## Cs2SnBr2I4(110) surface [Imm2, No. 44], 6.9 Å slab
DFT (PBE) results
mean nearest-neighbour distance: 3.025 Å
z_max − z_min of the slab's atomic positions: 3.486 Å
smallest interatomic separation: 2.676 Å

## In4GaAs2Bi3(100) surface [I-4m2, No. 119], 6.9 Å slab
DFT (PBE) results
mean nearest-neighbour distance: 2.769 Å
z_max − z_min of the slab's atomic positions: 5.410 Å
smallest interatomic separation: 2.500 Å

## LaYO3 [P-3m1], (11-20) surface, 3.8 Å film
DFT (PBEsol) results
mean nearest-neighbour distance: 2.162 Å
z_max − z_min of the slab's atomic positions: 2.091 Å
smallest interatomic separation: 2.092 Å

## AgTaS3(001) surface [Pnma, No. 62], 12.3 Å slab
DFT (PBEsol) results
mean nearest-neighbour distance: 2.361 Å
z_max − z_min of the slab's atomic positions: 10.26 Å
smallest interatomic separation: 2.241 Å

## GaBSb2(11-20) surface [R3m, No. 160], 4.1 Å slab
DFT (PBE) results
mean nearest-neighbour distance: 2.320 Å
z_max − z_min of the slab's atomic positions: 2.978 Å
smallest interatomic separation: 2.197 Å

## AuIn4(100) surface [C2/m, No. 12], 12.1 Å slab
DFT (PBEsol) results
mean nearest-neighbour distance: 2.882 Å
z_max − z_min of the slab's atomic positions: 11.50 Å
smallest interatomic separation: 2.747 Å

## hcp Rh(10-11) surface, 10.3 Å slab
DFT (PBEsol) results
mean nearest-neighbour distance: 2.630 Å
z_max − z_min of the slab's atomic positions: 8.414 Å
smallest interatomic separation: 2.612 Å

## Ni2Cu3(001) surface [Immm, No. 71], 12.4 Å slab
DFT (PBEsol) results
mean nearest-neighbour distance: 2.457 Å
z_max − z_min of the slab's atomic positions: 11.08 Å
smallest interatomic separation: 2.433 Å

## wolframite-type ScTaO4 [P2/c], (001) surface, 10.2 Å film
DFT (PBEsol) results
mean nearest-neighbour distance: 1.929 Å
z_max − z_min of the slab's atomic positions: 9.335 Å
smallest interatomic separation: 1.839 Å

## LiMoC2 [R-3m], (11-20) surface, 4.6 Å film
DFT (r2SCAN) results
mean nearest-neighbour distance: 2.040 Å
z_max − z_min of the slab's atomic positions: 3.293 Å
smallest interatomic separation: 1.949 Å

## PtF4 [Fdd2], (110) surface, 13.5 Å film
DFT (PBE) results
mean nearest-neighbour distance: 1.925 Å
z_max − z_min of the slab's atomic positions: 12.99 Å
smallest interatomic separation: 1.874 Å

## TiIrO4 [Cmmm], (010) surface, 9.7 Å film
DFT (PBEsol) results
mean nearest-neighbour distance: 1.925 Å
z_max − z_min of the slab's atomic positions: 8.929 Å
smallest interatomic separation: 1.813 Å

## InBP2(11-20) surface [R3m, No. 160], 5.4 Å slab
DFT (PBEsol) results
mean nearest-neighbour distance: 2.071 Å
z_max − z_min of the slab's atomic positions: 4.336 Å
smallest interatomic separation: 1.902 Å

## ZrTiO4 [P21/m], (010) surface, 3.6 Å film
DFT (PBEsol) results
mean nearest-neighbour distance: 1.879 Å
z_max − z_min of the slab's atomic positions: 2.349 Å
smallest interatomic separation: 1.807 Å

## α-Cr(110) surface, 6.0 Å slab
DFT (PBEsol) results
remark: doubtful
mean nearest-neighbour distance: 2.389 Å
z_max − z_min of the slab's atomic positions: 3.860 Å
smallest interatomic separation: 2.389 Å

## w-InN(10-10) surface, 9.2 Å slab
DFT (PBEsol) results
mean nearest-neighbour distance: 2.089 Å
z_max − z_min of the slab's atomic positions: 7.157 Å
smallest interatomic separation: 2.035 Å

## CaNi2As2(100) surface [I4/mmm, No. 139], 8.2 Å slab
DFT (PBE) results
mean nearest-neighbour distance: 2.449 Å
z_max − z_min of the slab's atomic positions: 6.705 Å
smallest interatomic separation: 2.313 Å

## Sb2OS2 [C2/m, No. 12], two-dimensional crystal, layer number N = 1
r²SCAN+D3(BJ) results
mean nearest-neighbour distance: 2.275 Å
thickness excluding van der Waals radii: 3.138 Å
a: 4.046 Å
b-axis lattice constant: 10.13 Å

## B4 MgO(11-20) surface, 9.9 Å slab
DFT (PBEsol) results
mean nearest-neighbour distance: 1.939 Å
z_max − z_min of the slab's atomic positions: 8.218 Å
smallest interatomic separation: 1.903 Å

## NaBiO2(001) surface [C2/c, No. 15], 4.8 Å slab
DFT (PBE) results
mean nearest-neighbour distance: 2.148 Å
z_max − z_min of the slab's atomic positions: 2.562 Å
smallest interatomic separation: 2.042 Å

## FeB-type HfSi(100) surface [Pnma, No. 62], 3.4 Å slab
DFT (PBE) results
mean nearest-neighbour distance: 2.548 Å
z_max − z_min of the slab's atomic positions: 1.945 Å
smallest interatomic separation: 2.481 Å

## V2MnCoSb2(11-20) surface [R3m, No. 160], 4.1 Å slab
DFT (PBE) results
remark: doubtful
mean nearest-neighbour distance: 2.194 Å
z_max − z_min of the slab's atomic positions: 2.849 Å
smallest interatomic separation: 1.877 Å

## LaSi [Cmcm], (100) surface, 4.6 Å film
DFT (PBE) results
mean nearest-neighbour distance: 2.664 Å
z_max − z_min of the slab's atomic positions: 3.614 Å
smallest interatomic separation: 2.359 Å

## CaGa2, (10-10) film, about 8 Å thick, with Al for the outermost Ga
DFT (PBEsol) results
mean nearest-neighbour distance: 2.811 Å
thickness excluding van der Waals radii: 6.726 Å
distance from a substituted site to the nearest host atom in the film: 2.706 Å